Calculated properties

hybrid DFT (HSE06) predicts that MnPtCu₂(100) in I4/mmm, #139 (5.5-Å-thick slab) has a magnetization M of 1.22 Bohr magnetons per atom.